DFT results

| Crystal | Case | Theory | Remark | Result |
|---|---|---|---|---|
| amorphous In-Ga-Zn oxide (In:Ga:Zn = 1:4:1) | Ga atom (bonded to 5 O; 2.55 Å from the defect) at interstitial H (charge +1; as a hydroxyl; nearest metals Zn at 2.5 Å, Ga at 2.6 Å, In at 2.6 Å, Ga at 2.8 Å and Ga at 2.8 Å) | LAK on r2SCAN geometries | such values missed their lab check; a learned potential made the glass; includes a lasting rearrangement of the glass | ⁷¹Ga C_Q 25.5 MHz |
| amorphous In-Ga oxide (In:Ga = 1:5) | Ga atom (neighbours O at 1.80, 1.80, 1.82 and 1.90 Å; nearest metal Ga at 2.82 Å; 3.75 Å from the defect) at an O vacancy (charge +2; the missing O was bonded to 4 Ga; nearest metals Ga at 2.2 Å, Ga at 2.3 Å, Ga at 3.1 Å, Ga at 3.1 Å and Ga at 3.1 Å) | HSE06 on r2SCAN geometries | such values missed their lab check; a learned potential made the glass; includes a lasting rearrangement of the glass | ⁷¹Ga C_Q 27.0 MHz; η_Q 0.71 |